DFT (r2SCAN) gives the (110) face of Cs₁₀AsPS₈Cl₄ in Imm2 (remark: perhaps lowered by a distortion) a surface energy γ of 0.2 J m-2. r2SCANh predicts that MgV2O5 in Cmcm has a net magnetization of 0.0 Bohr magnetons per atom.